Computed values

When neutral V_O in copper(II) oxide (P42/mmc, No. 131) (32-atom cell) is calculated with PBEsol, the DOS within ~0.4 eV of E_F is 0.571 states/eV per atom. We ran HSE06@PBE on the (100) surface of RbAuI3 (C2/m, No. 12) (11.7 Å film) and found that its VBM depth below vacuum is 5.6 eV. When the (110) surface of indium(III) oxide (C2/m, No. 12) (12.7 Å film) is calculated with PBE+D4, the VBM depth below vacuum is 5.9 eV. Measurements on In2O3 (Ia-3) find an ionisation energy of 8.15 eV. When the (010) surface of cadmium tetraphosphide (P21/c, No. 14) (5.1 Å film) is calculated with PET-OMat-S+D3(BJ) (machine-learned potential) (remark: doubtful: the cells may differ in a second way, such as a distortion that only some of them made, so their differences needn't come from the stated change), the surface energy σ is 1.1 J/m². When the (100) surface of TaSiAs (P4/nmm, No. 129) (3.5 Å film) is calculated with PBEsol, the surface energy σ is 1.8 J/m². When neutral H_i in fluorite calcium fluoride (24-atom cell) is calculated with r2SCAN, the maximum host-atom displacement is 0.024 Å. We ran r2SCAN on the (001) surface of Ba5P4 (Pnma) (8.4 Å film) and found that its electron affinity (EA) is 1.1 eV. When FeCo3B2 (Fmm2, No. 42) is calculated with PET-OMat-S (machine-learned potential) (remark: without LO-TO splitting), the highest-frequency Γ mode without LO–TO splitting is 531 1/cm. We ran PBEsol on the (110) surface of thortveitite-type cadmium pyroarsenate (16.4 Å film) and found that its surface energy σ is 0.5 J/m². When Sb_S (3-fold site) in bismuth(III) sulfide (R-3m, No. 166) (16.7% Sb) is calculated with r2SCAN+D3(BJ), the lattice parameter a is 4.014 Å, the c lattice constant is 28.86 Å, the average nearest-neighbor distance at the 3-coordinate dopant site is 2.990 Å and the relative change in mean atomic volume is 2.930 %. When the (001) surface of TeSe (P4/mmm, No. 123) (9.4 Å film) is calculated with PBE, the work function Φ is 4.4 eV. When neutral Te_Hg in HgZn2SeTe2 (P3m1, No. 156) (24-atom cell, from the pure elements) is calculated with MACE-MPA-0+D3(BJ) (machine-learned potential), the energy of formation is 1.4 eV. When Li8PNH2 (I-4, No. 82) is calculated with PBEsol, the formation energy from the elements is -0.5 eV per atom. When the (11-20) surface of TiTaSi2 (P-6m2, No. 187) (8.7 Å film) is calculated with PBEsol, the DOS within ~0.2 eV of E_F is 0.669 states/eV per atom. We ran MS2 on a 2D sheet of HfSeTe (P3m1, No. 156) (1 layer) and found that its calculated energy band gap is 0.0 eV. When a 2D sheet of ordered SnS0.5Se1.5 is calculated with PBEsol+D3 (remark: doubtful), the electron affinity (EA) is 5.1 eV. We ran SevenNet-l3i5 (machine-learned potential) on neutral V_O (site 1 of 3) in Ruddlesden–Popper Ba3Zr2O7 (24-atom cell, from the pure elements) and found that its energy of formation is 6.5 eV. We ran PBE+rVV10L on neutral H_i in m-hafnia (24-atom cell, Hf-rich) (remark: doubtful: it includes the strain energy of another functional's geometry) and found that its energy of formation is 2.6 eV. We ran LDA on the (001) surface of NaHg (Cmcm) (5.4 Å film) (remark: doubtful: it includes the strain energy of another functional's geometry) and found that its surface energy σ is 0.3 J/m². When the (100) surface of La4N2Se3 (Pnnm, No. 58) (7.2 Å film) is calculated with PBEsol, the calculated energy band gap is 1.4 eV. When a neutral Br interstitial in rock-salt AgBr (Fm-3m) (32-atom cell, Ag-rich) is calculated with PBEsol (remark: doubtful: it includes the strain energy of another functional's geometry), the energy of formation is 0.7 eV. We ran r2SCAN on Cu_Mn in MnFeTi2O6 (R3, No. 146) (1 in 4) (remark: doubtful: it includes the strain energy of another functional's geometry) and found that its substitutional energy is 2.1 eV. When In2GaAl3P6 (Cm, No. 8) is calculated with PBEsol, the static dielectric constant κ is 12. When neutral V_Ni in fluorite-type nickel disilicide (24-atom cell, Ni-rich) is calculated with AM05 (remark: doubtful: it includes the strain energy of another functional's geometry), the energy of formation is 2.5 eV.